First-principles data

- CrMnO2F2 in Cmmm: r2SCAN+rVV10 unit-cell parameter a 6.124 Å, lattice parameter b 6.708 Å, lattice parameter c 3.057 Å, crystal density 4.680 g/cm³, average nearest-neighbour interatomic distance 1.905 Å, average nearest-neighbor distance around Cr (CN = 4) 1.959 Å